At the TPSS level, the (11-20) facet of NaLiBe<sub>2</sub>As<sub>2</sub> (P-3m1) (9.5 Å thick film) shows an electron affinity of 3.15 eV.

According to DFT-LDA, the (010) facet of SrLaAuSTe<sub>2</sub> (Cmcm) (21.6 Å thick film) has an electron affinity of 3.34 eV.

At the r2SCAN meta-GGA level, the (11-20) facet of YbZn<sub>2</sub>As<sub>2</sub> (P-3m1) (6.2 Å thick film) shows an electron affinity of 3.64 eV.

According to BEEF-vdW, the (010) facet of FrSeO<sub>2</sub>F (P2<sub>1</sub>/m) (9.9 Å thick film) has an electron affinity of 2.98 eV.

At the MS0 level, the (10-10) facet of Pb<sub>6</sub>Se<sub>5</sub>Te (P-3m1) (3.8 Å thick film) shows an electron affinity of 3.74 eV.

According to DFT (PBEsol), the (100) surface of AgCuAl2S4 (I-42m) (13.3 Å film) has an electron affinity of 5.19 eV.

According to HSEsol, the (001) facet of Tl<sub>2</sub>ReCl<sub>2</sub>Br<sub>4</sub> (C2/m) (5.9 Å thick film) (remark: not the ground state) has an electron affinity of 4.42 eV.

At the vdW-DF level, the (10-10) facet of AlGeO<sub>3</sub> (P-31m) (16.8 Å thick film) shows an electron affinity of 3.53 eV.

At the rVV10 level, a (100) film of K2CdSiTe4 (about 13 Å thick (on the ordered crystal's own axes), with Se for the outermost Te) shows an electron affinity of 3.82 eV.

At the HSE06 hybrid DFT level, the (110) facet of Fr<sub>2</sub>TlAlF<sub>6</sub> (Fm-3m) (6.4 Å thick film) shows an electron affinity of 1.44 eV.

According to HSE06 hybrid DFT, the (10-10) surface of Tl2MnSnCl6 (R-3) (8.6 Å film) (remark: not the ground state) has an electron affinity of 2.58 eV.

At the r2SCAN meta-GGA level, the (100) facet of BaAl<sub>2</sub>S<sub>4</sub> (barium thioaluminate) (I422) (15.3 Å thick film) shows an electron affinity of 2.54 eV.

At the optB88-vdW level, the (001) facet of SrHN (Cmcm) (8.1 Å thick film) shows an electron affinity of 1.70 eV.

According to DFT (PBEsol), the (010) surface of Sc3BiS6 (P21/m) (3.8 Å film) has an electron affinity of 4.13 eV.

According to r2SCAN meta-GGA, the (100) facet of Ge<sub>9</sub>C (Imm2) (7.7 Å thick film) has an electron affinity of 4.59 eV.

According to r2SCAN meta-GGA, the (100) facet of NaAg<sub>4</sub>Cl<sub>5</sub> (I4/mmm) (3.9 Å thick film) has an electron affinity of 3.76 eV.

According to rVV10, a freestanding sheet of SbSeCl (P6<sub>3</sub>mc) (1L) (remark: doubtful) has an electron affinity of 5.58 eV.

According to PBEsol+D3(BJ), a freestanding sheet of orange mercuric iodide (I4<sub>1</sub>/amd) (2 monolayers) has an electron affinity of 4.65 eV.

At the HSE06+D3 level, a freestanding sheet of SnPtS<sub>2</sub>Se<sub>2</sub> (C2/m) (2 monolayers) shows an electron affinity of 4.72 eV.

At the HSE06 hybrid DFT level, the (100) facet of ScBiO<sub>3</sub> (P2<sub>1</sub>/c) (13.0 Å thick film) shows an electron affinity of 2.35 eV.

According to DFT (PBEsol), a freestanding sheet of ZrSHCl (R3m) (2 monolayers) (remark: doubtful) has an electron affinity of 5.87 eV.

According to PBEsol+U, the (11-20) facet of SrMnF<sub>6</sub> (R-3m) (3.6 Å thick film) has an electron affinity of 5.71 eV.

According to HISS+SOC, the (100) facet of FrCuO (Cmcm) (15.2 Å thick film) has an electron affinity of 1.39 eV.

According to r2SCAN+D3(BJ), the (11-20) facet of InGa<sub>2</sub>BAs<sub>4</sub> (R3m) (9.8 Å thick film) has an electron affinity of 4.14 eV.